When ZrOsP (space group P$\bar{6}$2m, no. 189) is calculated with r2SCAN, the volume is 15.3 Å³ per atom.
We ran PBE on CaRu$_{2}$Ge$_{2}$ (space group Fddd, no. 70) and found that its formation energy is -0.46 eV per atom.